Calculated properties

| Compound | Space group | Case | Functional | Result |
|---|---|---|---|---|
| GaAl$_{4}$As$_{5}$ (gallium aluminum arsenide) | Imm2, #44 | substitutional Ge on the As site (next to 3 Al and 1 Ga), 10% Ge | LDA | lattice constant a 4.002 Å; lattice constant b 20.04 Å; lattice constant c 5.611 Å; mean distance from the doped site to its 4 nearest neighbours 2.428 Å; change in volume per atom 0.347 % |
| WTiSi$_{2}$ (tungsten titanium silicide) | P$\bar{6}$m2, #187 | substitutional Ga on the Si site, 5.56% Ga | r2SCAN | lattice constant a 2.949 Å; lattice constant c 7.895 Å; mean distance from the doped site to its 12 nearest neighbours 2.786 Å; change in volume per atom 0.200 % |
| InGaAs$_{2}$ (indium gallium arsenide) | Amm2, #38 | - | PBE | lattice constant a 4.215 Å; lattice constant b 16.88 Å; lattice constant c 11.94 Å |
| TiSeTe | P$\bar{3}$m1, #164 | under +1% of biaxial strain in the (0001) plane (on the ordered crystal's own axes) | PBE+D3(BJ) | lattice constant a 3.600 Å; lattice constant c 12.76 Å |
| FeCoNi | I4mm | Pt substituting for Co, 1 in 9 | PBEsol | lattice constant a 2.474 Å; lattice constant c 10.68 Å; mean distance from the doped site to its 12 nearest neighbours 2.531 Å; change in volume per atom 2.066 % |
| Ti-Mo compound TiMo | Pm$\bar{3}$m, #221 | - | r2SCAN | lattice constant a 3.155 Å |
| HfSSe | P3m1 | Br substituting for Se, 1 in 9 | r2SCAN+D3(BJ) | lattice constant a 3.669 Å; lattice constant c 6.065 Å; mean distance from the doped site to its 3 nearest neighbours 2.797 Å; change in volume per atom -0.161 % |
| HfZr5N6 | P2/m | - | PBEsol | lattice constant a 5.566 Å; lattice constant b 3.212 Å; lattice constant c 7.872 Å |
| InGa2Al2Sb5 | Imm2 | - | PBE | lattice constant a 4.451 Å; lattice constant b 22.23 Å; lattice constant c 6.290 Å; density 4.894 g/cm³; mean distance to the nearest neighbour 2.703 Å; shortest distance between two atoms 2.686 Å |
| Cd$_{4}$SeTe$_{3}$ | Pmm2, #25 | - | r2SCAN | lattice constant a 4.566 Å; lattice constant b 9.136 Å; lattice constant c 6.437 Å |
| CaZnO$_{2}$ (calcium zinc oxide) | P3m1, #156 | - | PBEsol | lattice constant a 3.225 Å; lattice constant c 15.33 Å |
| Mo$_{3}$Fe$_{3}$Al$_{2}$C$_{2}$ (molybdenum iron aluminum carbide) | P$\bar{4}$m2, #115 | - | PBE | lattice constant a 4.001 Å; lattice constant c 7.914 Å |